Calculated properties

At the DFT (r2SCAN) level, an In atom (with a share of the trapped electrons; neighbours O at 2.17, 2.24, 2.26, 2.26 and 2.49 Å; nearest metal In at 2.95 Å; 4.81 Å from the defect) at an O vacancy holding one H (charge -1; as H on metal; the missing O was bonded to 2 In and 1 Ga; nearest metals Ga at 1.6 Å, In at 2.1 Å, In at 2.7 Å, Ga at 3.5 Å and Ga at 3.6 Å) in InGaZnO4 quenched into the amorphous state at 270 K ps⁻¹ (remark: not checked against measurements; a learned potential made the glass; it may ionize in a larger cell; metals trap two of the electrons, and in HSE06 such forms are almost never as stable as charge +1; without the cell's charged background, about 0.2 eV higher per unit of positive charge; with the core hole its sign may differ) shows an In 1s BE shift (initial state only) vs. mean In BE of the defect-free film of 0.43 eV and a defect-induced initial-state shift in the In 1s binding energy of the same atom of -0.05 eV. At the rev-vdW-DF2 level, Ru(cyclo[CCHCHCHCH]) adsorbed on Ru(0001) precovered with 3.9 N per nm² (1.02 nm² cell) (remark: the layer rearranges into a higher form than its reference, and a lower one may exist; the search may have missed a lower arrangement of the layer) shows a shortest bond between an Ru atom of the adsorbate and an Ru atom of the surface of 2.62 Å, a d_min(C–Ru), adsorbate C to surface Ru of 2.08 Å, a longest Ru-C bond length in the adsorbate of 2.27 Å and a longest C–C bond in the adsorbed species of 1.47 Å. According to a collision-limit estimate on PBE0-D3(BJ), the gas-phase reaction WHF5 → WF5 + H (remark: not checked against measurements) has a maximum possible log10 k∞ at 200 °C, k∞ in s⁻¹ of -4.7, a maximum possible log10 k∞ at 300 °C, k∞ in s⁻¹ of -0.8 and a maximum possible log10 k∞ at 400 °C, k∞ in s⁻¹ of 1.9. According to rev-vdW-DF2, the reaction cyclo[CH(O)CHCHCHCHCH]* → C6H6* + O* on Mo(110) has a length of the breaking O-C bond in the transition state of 1.70 Å, a transition-state imaginary-mode wavenumber with immobile slab atoms, sign dropped of 385 cm⁻¹, a Bader charge on the adsorbate in the transition state (net) of -1.82 e and a ZPE correction to the forward barrier of -0.05 eV. According to PBE0-D3(BJ)//ωB97X-D3(BJ), the gas-phase ion-pair formation e⁻ + TiCl3(OEt) → TiCl3⁻ + OEt⁺ (rearranged) + e⁻ (remark: not checked against measurements) has a reaction threshold energy from thermochemistry at 0 K of 8.26 eV. According to r2SCAN+rVV10, an S atom (bonded to 2 Si and Co of the surface) of reacted COS (split into CO (on Co) and S (on Co and Si)) on pristine CoSi2(111) terminated by a complete Si–Co–Si triple layer (adsorbed at an areal density of 0.91/nm²) (remark: other products may be lower) has a minimum S–Si bond distance to the substrate of 2.26 Å, a d_max(S–Si) to the surface of 2.34 Å, a sulfur–cobalt bond distance to the surface of 2.27 Å and a z coordinate relative to the highest non-hydrogen atom of the slab without adsorbate of 1.5 Å. According to PBEsol + Boltzmann transport with a constant mean free path, TaNiP2 (space group Pnma) (r2SCAN cell and atomic positions, with c > a > b) (remark: not checked against measurements) has an orbital contribution to the transverse MR ratio (3-axis avg., B·λ = 100 T·nm) of 1.8 %, an orbital contribution to the transverse MR ratio (3-axis avg., B·λ = 1000 T·nm) of 53 %, a longitudinal orbital MR ratio [ρ(B) − ρ(0)]/ρ(0) at Bℓ = 100 T nm, three-axis mean of 0.94 % and a longitudinal orbital MR ratio [ρ(B) − ρ(0)]/ρ(0) at Bℓ = 1000 T nm, three-axis mean of 25 %. According to r2SCAN with HSE06 band edges, interstitial Ta in Si2ON2 (space group Cmc21) (remark: a lower state may be missing; spin-orbit coupling matters here, and is left out; less sure for a partly filled d or f shell; a charge may not be stable; an unsure finite-size correction; the carriers may be the host's own; the host's gap may be too narrow) has a (+3/+4) CTL above the VBM of 0.27 eV and a (+3/+4) CTL below the CBM of 6.35 eV. According to r2SCAN+rVV10 on rescaled rev-vdW-DF2 geometries, N_Ti in TiSi(210) (Si/Ti-terminated, site depth 5.1 Å) (axes b < c < a, N relaxes off the site) (remark: the same calculation in rev-vdW-DF2 missed its lab check on pure metals) has a substitutional impurity formation energy (μ_N set by gaseous NH3 minus 3/2 H2, μ_Ti by bulk solid Ti) of 4.19 eV. According to optB88-vdW on rev-vdW-DF2 geometries, an ordered monolayer of the thiol C12H23F3S (R-SH → RS* + H*, R = 12,12,12-trifluorododecyl, H* on a surface anion) on bare monoclinic HfO2(-111) (2.29 molecules per nm², 1 per cell) (remark: this kind of calculation missed its lab check; such changes were mostly too negative) has a Φ_coated − Φ_uncoated (step in E_vac at zero band bending) of -0.43 eV. According to DFT (r2SCAN), an O atom (bonded to 2 Ga and 1 Zn; 3.32 Å from the defect) at an O vacancy (charge +2; the missing O was bonded to 1 Ga and 2 Zn; nearest metals Ga at 2.3 Å, Zn at 2.9 Å, Ga at 2.9 Å, Zn at 2.9 Å and Ga at 3.3 Å) in amorphous Ga-Zn oxide (Ga:Zn = 5:1) (remark: such values missed their lab check; a learned potential made the glass) has a ¹⁷O C_Q of 5.57 MHz and a quadrupolar asymmetry parameter η_Q of 0.51. According to HSE06 ΔSCF, a Si atom (bonded to 2 O at 1.62 to 1.64 Å and 2 Si at 2.32 to 2.36 Å; 0.2 Å into the amorphous SiO2 from the interface) in a stack of SiO2/Si0.75Ge0.25(001) stack (unstrained substrate) (remark: atoms' shifts narrowly missed their lab check; one small model of the interface; the alloy is an ordered stand-in; the frozen core made Si's shifts 12% too large in test molecules; includes this model's interface dipole) has a Si 2p binding energy shift relative to the average inside the Si0.75Ge0.25 layer of 1.62 eV. According to B3LYP-D4/C-PCM with no outer waters, [MoF6(OH)]- in aqueous media (capped octahedral, singlet) has a d_min(Mo–F) of 1.896 Å, a maximum Mo–F bond length of 1.939 Å and a Mo–OH bond length of 1.865 Å. At the PBE0-D3(BJ) level, gaseous Zr(NMe2)4(AsH3) shows a μ of 0.17 D, an E_HOMO of -5.74 eV, a computed HOMO-LUMO energy gap of 5.34 eV, a zero-point vibrational energy of 912.7 kJ/mol, a standard entropy S° at 298 K of 722 J/(mol K) and a harmonic frequency of the mode with the highest IR intensity of 984 cm⁻¹. At the r2SCAN-D4/SMD//B3LYP-D4 with 12 explicit outer waters level, the aqueous complexation of the [Cu(H2O)4]⁺ cation by the C5H7O2⁻ anion to produce [Cu(C5H7O2)(H2O)] + 3 H2O (ligand, in any protonation state: acetylacetonate) (remark: the same calculation in ωB97M-V/SMD missed its lab check; the method's mean absolute error on like measurements is 1.9 log units) shows a log₁₀ K_bind (25 °C) of 7.9. At the r2SCAN+rVV10 level, InP (110) surface, bare before adsorption, with 4.1 × 10¹⁴ H atoms/cm² adsorbed (cell area 1.47 nm²) shows a number of broken back bonds per cell of 0.0.